InSbSeTe₂, ultrathin sheet by GGA-PBE (remark: doubtful) → ionization energy 5.4 eV
PbHf₂SiO₈ in P2 by MS2 → atomic volume 11 Å³/atom
ordered In₀.₇₅Al₀.₂₅N in Pc by GGA-PBEsol → atomic volume 14 Å³/atom
Tl₃F₂Br in P6̄m2 by GGA-PBE → theoretical direct gap Eg,dir 2.074 eV
PtCo₂Ni in P3m1, ε_[11̄00] = -1.6%, uniaxial by PW91 → net magnetic moment μ 1.1 μB per atom
ZrPCl in P-4m2, at 1 GPa by vdW-DF-cx → atomic volume 21 Å³/atom
TiMoN₂ in P6̄m2, 4 GPa by PET-OMAD-S (machine-learned potential) → lowest zone-center optical phonon frequency (negative if imaginary) 211.9 cm⁻¹
ordered Ge₀.₅Sn₀.₅O in P4mm by LDA → formation energy from the elements -1.4 eV/atom